{"formula": "Mo(Se0.889S0.111)2", "sg": "P63/mmc, no. 194", "case": "randomly mixed alloy", "xc": "HSE06 hybrid DFT", "K-valley conduction band energy relative to the VBM [eV]": 1.54}
{"formula": "LuNb0.35Ta0.65O4", "sg": "C2/c, no. 15", "case": "randomly mixed alloy", "xc": "HSE06 hybrid DFT", "energy of the lowest conduction band near the k-point (0.01, 0.2, 0.35) above the valence-band top [eV]": 5.42, "band gap to the lowest conduction band at (0, 1, 0) on the Brillouin zone boundary [eV]": 5.47, "energy of the lowest conduction band near the k-point (0.2, 1, −0.14) above the valence-band top [eV]": 5.50, "energy of the lowest conduction band near the k-point (0.59, 0, −0.61) above the valence-band top [eV]": 5.53}
{"formula": "Ca4BiSbO", "sg": "I4/mmm, no. 139", "case": "randomly mixed alloy", "xc": "HSE06 hybrid DFT", "energy of the lowest conduction band near the k-point (0, 0, 0.48) above the valence-band top [eV]": 1.63}
{"formula": "W(S0.111Se0.889)2", "sg": "P63/mmc, no. 194", "case": "randomly mixed alloy", "xc": "HSE06 hybrid DFT", "K-valley conduction band energy relative to the VBM [eV]": 1.73}
{"formula": "GeSnSe (37.5% Ge)", "sg": "Pnma, no. 62", "case": "randomly mixed alloy", "xc": "HSE06 hybrid DFT", "energy gap to the conduction band edge at the Γ point [eV]": 1.30, "energy of the lowest conduction band near the k-point (0, 0.43, 0.1) above the valence-band top [eV]": 1.38, "energy of the lowest conduction band near the k-point (0, 0.31, 0.23) above the valence-band top [eV]": 1.41, "energy of the lowest conduction band near the k-point (0, 0, 0.16) above the valence-band top [eV]": 1.42}
{"formula": "Cu3Sb0.375As0.625S4", "sg": "I-42m", "case": "random alloy", "xc": "HSE06 hybrid DFT", "band gap to the lowest conduction band at (0.5, 0.5, 0.5) on the Brillouin zone boundary [eV]": 0.87}
{"formula": "GaTeS (63.6% S)", "sg": "P63/mmc, no. 194", "case": "randomly mixed alloy", "xc": "HSE06 hybrid DFT", "K-valley conduction band energy relative to the VBM [eV]": 2.15}
{"formula": "Sc0.35In0.65NbO4", "sg": "P2/c", "case": "random alloy", "xc": "HSE06 hybrid DFT", "energy of the lowest conduction band near the k-point (0.04, 0.5, −0.13) above the valence-band top [eV]": 4.94, "energy of the lowest conduction band near the k-point (0.16, 0, 0.49) above the valence-band top [eV]": 5.00, "energy of the lowest conduction band near the k-point (0.07, 0, −0.35) above the valence-band top [eV]": 5.08, "energy gap to the conduction band edge at the Γ point [eV]": 5.10, "energy of the lowest conduction band near the k-point (0.23, 0, −0.4) above the valence-band top [eV]": 5.11, "energy of the lowest conduction band near the k-point (0, 0.5, 0.33) above the valence-band top [eV]": 5.14}
{"formula": "Ba4Nb0.5Ta1.5O9", "sg": "P63/m, no. 176", "case": "randomly mixed alloy", "xc": "HSE06 hybrid DFT", "energy gap to the conduction band edge at the Γ point [eV]": 5.61}
{"formula": "Mg0.75Zn0.25SiP2", "sg": "I-42d", "case": "random alloy", "xc": "HSE06 hybrid DFT", "energy of the lowest conduction band near the k-point (0.1, 0, 1) above the valence-band top [eV]": 2.37}
{"formula": "(Sc0.9375Al0.0625)2Te3", "sg": "Fddd, no. 70", "case": "randomly mixed alloy", "xc": "HSE06 hybrid DFT", "band gap to the lowest conduction band at (0, 1, 0) on the Brillouin zone boundary [eV]": 0.69, "energy of the lowest conduction band near the k-point (0.79, 0, 0) above the valence-band top [eV]": 0.92}
{"formula": "InTa0.75Nb0.25O4", "sg": "P2/c, no. 13", "case": "randomly mixed alloy", "xc": "HSE06 hybrid DFT", "energy of the lowest conduction band near the k-point (0.23, 0, −0.4) above the valence-band top [eV]": 5.17, "band gap to the lowest conduction band at (0, 0.5, 0) on the Brillouin zone boundary [eV]": 5.23, "energy of the lowest conduction band near the k-point (0.04, 0.5, −0.13) above the valence-band top [eV]": 5.29, "energy of the lowest conduction band near the k-point (0.27, 0.5, −0.36) above the valence-band top [eV]": 5.32}
{"formula": "GaTeSe (88.6% Se)", "sg": "P63/mmc, no. 194", "case": "randomly mixed alloy", "xc": "HSE06 hybrid DFT", "Ec(M) − E_VBM [eV]": 1.85, "K-valley conduction band energy relative to the VBM [eV]": 2.08}
{"formula": "Zn2MoO4(Se0.2Te0.8O3)", "sg": "P21", "case": "random alloy", "xc": "HSE06 hybrid DFT", "band gap to the lowest conduction band at (0, 0.5, 0.5) on the Brillouin zone boundary [eV]": 4.96}
{"formula": "CdSiAs0.214P1.786", "sg": "I-42d", "case": "random alloy", "xc": "HSE06 hybrid DFT", "energy of the lowest conduction band near the k-point (0.13, 0, 1) above the valence-band top [eV]": 2.31}
{"formula": "Cu2Si0.75Ge0.25Se3", "sg": "Cc, no. 9", "case": "randomly mixed alloy", "xc": "HSE06 hybrid DFT", "band gap to the lowest conduction band at (0, 1, 0) on the Brillouin zone boundary [eV]": 1.34}
{"formula": "Zn0.5Cd0.5TiO3", "sg": "R-3, no. 148", "case": "randomly mixed alloy", "xc": "HSE06 hybrid DFT", "energy of the lowest conduction band near the k-point (0.09, 0.39, 0.33) above the valence-band top [eV]": 4.81, "energy of the lowest conduction band near the k-point (0.13, 0.11, 0.35) above the valence-band top [eV]": 4.92, "energy gap to the conduction band edge at the Γ point [eV]": 5.04, "energy of the lowest conduction band near the k-point (0, 0, 0.52) above the valence-band top [eV]": 5.07}
{"formula": "Cu2ZnSn0.125Ge0.875S4", "sg": "Pmn21, no. 31", "case": "randomly mixed alloy", "xc": "HSE06 hybrid DFT", "energy of the lowest conduction band near the k-point (0, 0, 0.34) above the valence-band top [eV]": 2.01}
{"formula": "TaNbON (50% Ta)", "sg": "P21/c, no. 14", "case": "randomly mixed alloy", "xc": "HSE06 hybrid DFT", "energy gap to the conduction band edge at the Γ point [eV]": 3.03, "energy of the lowest conduction band near the k-point (0.42, 0.15, 0.4) above the valence-band top [eV]": 3.26}
{"formula": "Bi2Te0.333Se2.667", "sg": "R-3m, no. 166", "case": "randomly mixed alloy", "xc": "HSE06 hybrid DFT", "band gap to the lowest conduction band at (0, 0, 1.5) on the Brillouin zone boundary [eV]": 1.05}
{"formula": "Mg0.857Zn0.143V2O6", "sg": "C2/m, no. 12", "case": "randomly mixed alloy", "xc": "HSE06 hybrid DFT", "band gap to the lowest conduction band at (0.5, 0.5, 0) on the Brillouin zone boundary [eV]": 4.14, "energy of the lowest conduction band near the k-point (0.47, 0.36, 0.34) above the valence-band top [eV]": 4.15, "band gap to the lowest conduction band at (0, 0, 0.5) on the Brillouin zone boundary [eV]": 4.25, "energy of the lowest conduction band near the k-point (0.83, 0, −0.24) above the valence-band top [eV]": 4.44}
{"formula": "InGaSe (10.4% In)", "sg": "R3m, no. 160", "case": "randomly mixed alloy", "xc": "HSE06 hybrid DFT", "band gap to the lowest conduction band at (0.5, 0, 0.5) on the Brillouin zone boundary [eV]": 1.89, "band gap to the lowest conduction band at (0, 0.5, 1) on the Brillouin zone boundary [eV]": 1.94}
{"formula": "Y0.667Sc5.333WO12", "sg": "R-3, no. 148", "case": "randomly mixed alloy", "xc": "HSE06 hybrid DFT", "energy of the lowest conduction band near the k-point (0.33, 0.5, 0.05) above the valence-band top [eV]": 4.73, "energy of the lowest conduction band near the k-point (0.53, 0.27, 0.07) above the valence-band top [eV]": 4.74, "band gap to the lowest conduction band at (0, 1, 0.5) on the Brillouin zone boundary [eV]": 4.78, "energy of the lowest conduction band near the k-point (0.47, −0.4, 0.17) above the valence-band top [eV]": 4.86}
{"formula": "W(Te0.3665Se0.6335)2", "sg": "P63/mmc, no. 194", "case": "randomly mixed alloy", "xc": "HSE06 hybrid DFT", "K-valley conduction band energy relative to the VBM [eV]": 1.77}